Simulation summary

| formula | case | functional | remark | isotropic hyperfine parameter a for ²⁷Al [MHz] | ²⁷Al dipolar hyperfine coupling b (A∥ = a_iso + 2b) [MHz] |
|---|---|---|---|---|---|
| θ-Al2O3 | H–H defect pair (H_i–H_i), charge -1, spin 1/2, about C1 symmetry, nucleus: Al with 4 O at 1.76 to 1.83 Å and 1 H at 2.00 Å, 2.0 Å from the atom with the most spin | PBEsol on HSE06 geometries | this charge is never the stable one; the isotropic part lacks core polarization | 25.8 | 7.72 |
| AlN | Hf–N defect pair (Hf_Al–N_i), charge +1, spin 1/2, about C1 symmetry, nucleus: Al with 4 N at 1.86 to 1.89 Å, 5.21 Å from the atom with the most spin | DD-PBE0 on HSE06 geometries | the isotropic part lacks core polarization | 6.02 | 0.85 |